Calculated properties

crystal	symmetry	case	method	remark	result
Sn on W's site in amorphous WSi2	-	mean over sites	r2SCAN	a learned potential made the glass	Bader effective charge of Sn, positive for electron loss 0.30 e; atoms-in-molecules (AIM) volume of Sn 18.2 Å^3; m_Sn 0 μB; d_NN of Sn 2.61 Å
interstitial Sn atom in organosilicate glass (SiCOH) with CH3:Si = 1:1	-	charge 0, mean over cells' lowest sites	r2SCAN	the glass is a bond-switching model	Bader effective charge of Sn, positive for electron loss 0.95 e; net spin moment 0.0 μB
NiSi2	Fm-3m	Sn migration by the interstitial mechanism	r2SCAN	-	Bader atomic charge of tin in the transition-state configuration 0.43 e; magnetic moment of Sn at the transition state 0 μB; defect relaxation volume in the saddle-point configuration 38.0 Å^3; minimum Sn-Ni distance at the transition state 2.34 Å; minimum Sn-Si distance at the transition state 2.50 Å
OsAl	Pm-3m	Sn diffusion by exchange with a vacancy, on Al's site, paired with a vacancy of Al	r2SCAN	in the lowest pair an atom of Os has filled the Al vacancy and left its own site empty	Q_Bader(Sn), lowest-energy state 0.69 e; m_Sn, lowest-energy state 0 μB; ground-state relaxation volume 5.1 Å^3; shortest Sn–Os interatomic distance in the most stable configuration 2.63 Å; shortest Sn–Al interatomic distance in the most stable configuration 2.93 Å
hydroxylated monoclinic HfO2 (001) facet with 7.6 μ-OH groups per nm²	-	Sn atom (in C8H25N4Sn; bonded to 4 N, and to 2 O of the surface) of reacted Sn(NMe2)4 (turned into C8H25N4Sn (with H from the slab, on Hf and O)), coverage 0.95 per nm²	r2SCAN on r2SCAN+rVV10 geometries	other products may be lower	ground-state Bader charge of Sn 2.26 e; Bader charge on core-ionised Sn, counting the hole's positive charge 2.47 e; Bader electrons gained by the adsorbate upon core-hole creation (overestimates the charge transfer) 0.24
TaC	Fm-3m	Sn migration by the interstitial mechanism	r2SCAN	-	Bader atomic charge of tin in the transition-state configuration 1.05 e; magnetic moment of Sn at the transition state 0 μB; defect relaxation volume in the saddle-point configuration 32.0 Å^3; minimum Sn-C distance at the transition state 1.97 Å; minimum Sn-Ta distance at the transition state 2.33 Å